Computed values

Calculations on Pt2NiZn [Pmmm] (no spin) with DFT (LDA) yield an average DOS within approximately ±0.4 eV of the Fermi level of 1.339 states/eV per atom.
Calculations on Zr5Se8Te2 [No. 156] ((0001) in-plane biaxial strain of -3%) with r2SCAN+rVV10 yield an average DOS within approximately ±0.4 eV of the Fermi level of 0.199 states/eV per atom, a strain energy of 19.78 meV per atom and a mean in-plane stress (negative in compression) of -3.848 GPa.
Calculations on La4GePTe2 [No. 65] with DFT-r2SCAN yield an average DOS within approximately ±0.4 eV of the Fermi level of 0.329 states/eV per atom and a configurational energy (P2/m ordering taken as zero) of 103.2 meV per atom.
With DFT (LDA), we obtain for SrCaMg2Cu4 [No. 123] (uniaxial strain ε = +2% along [100]) an average DOS within approximately ±0.4 eV of the Fermi level of 0.428 states/eV per atom.
Calculations on ScGe3BiTe6 [No. 160] with r2SCAN+rVV10 (remark: doubtful: the average over energy may be far from the value at the Fermi level itself, and can even change the other way) yield an average DOS within approximately ±0.4 eV of the Fermi level of 0.345 states/eV per atom.
With vdW-DF2, we obtain for Hf4Pt2In5 [No. 10] an average DOS within approximately ±0.4 eV of the Fermi level of 0.520 states/eV per atom.
Calculations on Gd2Mn2O7 [No. 12] (uniaxial strain ε = -1.2% along [100]) with DFT-r2SCAN yield an average DOS within approximately ±0.4 eV of the Fermi level of 0.212 states/eV per atom, a degree of spin polarisation around EF of 100 %, a maximum local spin moment of 6.780 μB, a strain energy of 0.847 meV per atom and a uniaxial stress (tension positive) of -1.523 GPa.
With rev-vdW-DF2, we obtain for HfMn3Ga8 [No. 156] an average DOS within approximately ±0.4 eV of the Fermi level of 0.500 states/eV per atom, a degree of spin polarisation around EF of -8.42 % and a maximum local spin moment of 3.486 μB.
With LAK, we obtain for Cu3Si2GeP6 [No. 5] an average DOS within approximately ±0.4 eV of the Fermi level of 0.323 states/eV per atom.
Calculations on La8Al2Sb2SeS3 [No. 12] with DFT-PBEsol yield an average DOS within approximately ±0.4 eV of the Fermi level of 0.614 states/eV per atom.
With DFT-r2SCAN, we obtain for Ni5S5O3 [No. 8] an average DOS within approximately ±0.4 eV of the Fermi level of 0.553 states/eV per atom.
Calculations on Zr6CN5 [No. 12] (+2% [010] uniaxial strain, lateral dimensions fixed) with DFT-PBEsol yield an average DOS within approximately ±0.4 eV of the Fermi level of 0.291 states/eV per atom, a strain energy of 6.733 meV per atom and a uniaxial stress (tension positive) of 9.034 GPa.
Calculations on Mg2GdAg [I4/mmm] with WC yield an average DOS within approximately ±0.4 eV of the Fermi level of 1.183 states/eV per atom and a maximum local spin moment of 7.136 μB.
Calculations on MnNiSi [No. 8] with DFT-HSE06 yield an average DOS within approximately ±0.4 eV of the Fermi level of 0.306 states/eV per atom, a degree of spin polarisation around EF of 9.94 % and a maximum local spin moment of 3.679 μB.
Calculations on Sr2YScAg4Zn4 [No. 12] with BLYP yield an average DOS within approximately ±0.4 eV of the Fermi level of 0.744 states/eV per atom.
Calculations on BaSrGa6AlIn [No. 44] (under biaxial strain of +2% in the (010) plane, other dimensions fixed) with DFT-r2SCAN (remark: doubtful) yield an average DOS within approximately ±0.4 eV of the Fermi level of 0.295 states/eV per atom and a strain energy of 6.531 meV per atom.
Calculations on HfZrTi2Te8 [No. 10] (uniaxial strain ε = -1.5% along [100]) with rev-vdW-DF2 yield an average DOS within approximately ±0.4 eV of the Fermi level of 0.443 states/eV per atom, a strain energy of 1.568 meV per atom and a uniaxial stress (tension positive) of -1.153 GPa.
Calculations on OsTlI6 [No. 166] with DFT (LDA) yield an average DOS within approximately ±0.4 eV of the Fermi level of 0.752 states/eV per atom and a maximum local spin moment of 0.703 μB.
With DFT-PBEsol, we obtain for In5AlN4Sb2 [P3m1] an average DOS within approximately ±0.4 eV of the Fermi level of 0.279 states/eV per atom.
Calculations on MnFeSn [No. 62] with DFT-HSE06 yield an average DOS within approximately ±0.4 eV of the Fermi level of 0.272 states/eV per atom, a degree of spin polarisation around EF of -11.33 % and a maximum local spin moment of 4.107 μB.
Calculations on ZnCuAl4O8 [No. 216] with SCAN yield an average DOS within approximately ±0.4 eV of the Fermi level of 0.222 states/eV per atom, a degree of spin polarisation around EF of -98.45 % and a maximum local spin moment of 0.651 μB.
With DFT-PBEsol, we obtain for Cu4Se [P-421c] an average DOS within approximately ±0.4 eV of the Fermi level of 0.242 states/eV per atom.
Calculations on LaLuP2 [No. 166] with WC yield an average DOS within approximately ±0.4 eV of the Fermi level of 0.149 states/eV per atom.
With DFT-HSE06, we obtain for Sc4SbS2 [Cmcm] an average DOS within approximately ±0.4 eV of the Fermi level of 0.397 states/eV per atom.